DFT results

According to r²SCAN+rVV10, a free-standing (111) film of 5 cation layers cut from non-polar orthorhombic (Pbcn) HfO2 (indexed on a 4.9 × 5.7 × 5.2 Å cell, with 2 × (O replaced by NH) on each face per 48 Å² cell) (remark: not checked against measurements; it may have no barrier to the lower form; sensitive to the arrangement of H; only metastable) has a deviation of the cation interplanar spacing d_1,2 from its bulk value (planes indexed from the higher-vacuum-level surface) of -1.4 %, a deviation of the cation interplanar spacing d_2,3 from its bulk value (planes indexed from the higher-vacuum-level surface) of 0.2 %, a deviation of the cation interplanar spacing d_3,4 from its bulk value (planes indexed from the higher-vacuum-level surface) of -1.8 % and a deviation of the cation interplanar spacing d_4,5 from its bulk value (planes indexed from the higher-vacuum-level surface) of -6.0 %. According to r²SCAN+rVV10, a free-standing (110) film of 7 cation layers cut from monoclinic (P21/c) ZrO2 (bare) (remark: this method missed its lab check) has a deviation of the cation interplanar spacing d_1,2 from its bulk value (planes indexed from the higher-vacuum-level surface) of -12.7 %, a deviation of the cation interplanar spacing d_2,3 from its bulk value (planes indexed from the higher-vacuum-level surface) of 9.4 %, a deviation of the cation interplanar spacing d_3,4 from its bulk value (planes indexed from the higher-vacuum-level surface) of -1.6 %, a deviation of the cation interplanar spacing d_4,5 from its bulk value (planes indexed from the higher-vacuum-level surface) of -1.8 %, a deviation of the cation interplanar spacing d_5,6 from its bulk value (planes indexed from the higher-vacuum-level surface) of 6.3 % and a deviation of the cation interplanar spacing d_6,7 from its bulk value (planes indexed from the higher-vacuum-level surface) of -15.5 %. At the r²SCAN+rVV10 level, a slab model of the orthorhombic Pca21 Hf0.5Zr0.5O2 (011) surface (free-standing, 8 cation layers) (P ∥ c, alternating Hf/Zr planes, 5 H2O(ads)/37 Å² on each face) (remark: not checked against measurements) shows a (d_1,2 − d_bulk)/d_bulk for cation planes numbered from the +P face of -8.8 %, a (d_2,3 − d_bulk)/d_bulk for cation planes numbered from the +P face of 4.0 %, a (d_3,4 − d_bulk)/d_bulk for cation planes numbered from the +P face of -0.2 %, a (d_4,5 − d_bulk)/d_bulk for cation planes numbered from the +P face of 2.0 %, a (d_5,6 − d_bulk)/d_bulk for cation planes numbered from the +P face of -0.1 % and a (d_6,7 − d_bulk)/d_bulk for cation planes numbered from the +P face of -0.4 %. At the r²SCAN+rVV10 level, a free-standing (0001) film of 4 cation layers cut from hexagonal (P-3m1) La2O3 (Miller indices referred to a 3.9 × 3.9 × 6.1 Å cell, clean surface) (remark: this method missed its lab check) shows a surface relaxation of the metal-layer spacing d_1,2 compared with the bulk crystal (first layer outermost, mean of both surfaces) of 0.2 % and a surface relaxation of the metal-layer spacing d_2,3 compared with the bulk crystal (first layer outermost, mean of both surfaces) of 0.1 %. At the r²SCAN+rVV10 level, a self-supporting (001)-cut sheet of tetragonal anatase (I41/amd) TiO2 made up of 6 layers of cations (2×2 slab, coverage of 6 HF per 57 Å² on each face) (remark: not checked against measurements) shows a surface relaxation of the metal-layer spacing d_1,2 compared with the bulk crystal (first layer outermost, mean of both surfaces) of 0.2 %, a surface relaxation of the metal-layer spacing d_2,3 compared with the bulk crystal (first layer outermost, mean of both surfaces) of -0.3 % and a surface relaxation of the metal-layer spacing d_3,4 compared with the bulk crystal (first layer outermost, mean of both surfaces) of 0.0 %. At the r²SCAN+rVV10 level, a freestanding (11-20)-oriented film of wurtzite ZnO (P63mc, 10 cation layers thick) (F substituted for O at 2 F per O, 1 O replaced per 29 Å² on each face) (remark: not checked against measurements) shows a surface relaxation of the metal-layer spacing d_1,2 compared with the bulk crystal (first layer outermost, mean of both surfaces) of 3.9 %, a surface relaxation of the metal-layer spacing d_2,3 compared with the bulk crystal (first layer outermost, mean of both surfaces) of -3.0 %, a surface relaxation of the metal-layer spacing d_3,4 compared with the bulk crystal (first layer outermost, mean of both surfaces) of 1.8 %, a surface relaxation of the metal-layer spacing d_4,5 compared with the bulk crystal (first layer outermost, mean of both surfaces) of -1.1 % and a surface relaxation of the metal-layer spacing d_5,6 compared with the bulk crystal (first layer outermost, mean of both surfaces) of 0.9 %.